With HSE06 ΔSCF on HSE06+D3(BJ) geometries, we obtain for a Hf atom (bonded to 5 O at 1.97 to 2.11 Å; 3.2 Å from the defect's centre; 2.1 Å into the amorphous HfO2 from the interface) at an O dangling bond (backed by one Hf) (charge +1; 2.5 Å into the amorphous HfO2 from the interface) in a stack of a-HfO2-coated WS2 monolayer (remark: atoms' shifts narrowly missed their lab check; one small model of the interface; atoms move off their sites; the frozen core made Hf's shifts 21% too large in test molecules) a core-level Hf 4f binding-energy shift (relative to the same atom without the defect) of 0.08 eV.
Calculations on a Hf atom (bonded to 6 O at 2.02 to 2.34 Å and 1 C at 2.23 Å; bonded to the added C; 3.1 Å into the monoclinic HfO2(010) from the electrode's outer plane) at C on O's site (1.5 Å outside the electrode's outer plane) in a stack of monoclinic HfO2(010) between W(110) electrodes with 5.6 more O per nm² with LAK ΔSCF on r2SCAN geometries (remark: atoms' shifts narrowly missed their lab check; one small model of the interface; without the defect, a final state screened by an electron from the metal, up to 1 eV under the poorly screened one; the frozen core made Hf's shifts 21% too large in test molecules) yield a core-level Hf 4f binding-energy shift (relative to the same atom without the defect) of -0.54 eV.
Calculations on technetium on the hafnium site in m-HfO$_{2}$ (charge +3, atom: Hf with 7 O at 2.03 to 2.32 Å, 4.0 Å from the defect) with PBEsol ΔSCF on r2SCAN geometries (remark: such values missed their lab check, which had only other elements; the frozen core may make Hf's shifts 10 to 20% too large) yield a core-level Hf 4f binding-energy shift (relative to the perfect crystal) of 0.75 eV.
With PBEsol ΔSCF on HSE06 geometries, we obtain for a Hf atom (bonded to 1 H at 2.06 Å and 7 O at 2.08 to 2.48 Å; bonded to the added H; 4.0 Å into the monoclinic HfO2 from the interface) at interstitial H (charge -1; 4.2 Å into the monoclinic HfO2 from the interface) in a stack of monoclinic-phase (001) HfO2 on top of a-SiO2 (remark: atoms' shifts narrowly missed their lab check; one small model of the interface; the frozen core made Hf's shifts 21% too large in test molecules) a core-level Hf 4f binding-energy shift (relative to the mean line inside the monoclinic HfO2 without the defect) of -0.23 eV, an initial-state part of the Hf 4f shift (relative to the mean line inside the monoclinic HfO2 without the defect) of -0.15 eV and a final-state (screening) part of the Hf 4f shift (relative to the mean line inside the monoclinic HfO2 without the defect) of -0.08 eV.